First-principles data

Co$_{3}$PtNi$_{3}$ (space group R3m), uniaxial ε_[0001] = +2%, ε$_{⊥}$ = 0 / PBEsol / net magnetic moment 1.03 μB/atom
IrCoSi$_{4}$ (space group P4/mmm) / PBE / density of states within about 0.2 eV of the Fermi level 0.351 states/eV per atom